Calculated properties

crystal	symmetry	case	functional	computed min. direct gap [eV]
monoclinic Ga3AlP2As2	Cm, #8	under uniaxial strain of +0.75% in the [001] direction	HSEsol	1.757
cubic perovskite RbNbO3	-	-	GW (G0W0@PBE)	2.666